Within HSE06 on r²SCAN geometries, an O atom (bonded to 2 Ga and 1 Zn; 2.85 Å from the defect) at an O vacancy holding one H (charge -1; as H on metal; the missing O was bonded to 2 In and 2 Zn; nearest metals In at 1.5 Å, In at 2.1 Å, Zn at 2.5 Å, Zn at 2.6 Å and Ga at 3.9 Å) in low-density amorphous InGaZnO4 (5.24 g/cm³) (remark: such values missed their lab check; a learned potential made the glass; metals trap two of the electrons, and in HSE06 such forms are almost never as stable as charge +1) is found to have a ¹⁷O quadrupolar coupling constant C_Q of 5.23 MHz.